DFT results

| crystal | symmetry | functional | magnetic moment [Bohr magnetons per atom] |
|---|---|---|---|
| tantalum orthoborate | I4₁/a, No. 88 | r2SCANh | 0.00 |
| body-centered cubic elemental tantalum | - | PBE | 0.00 |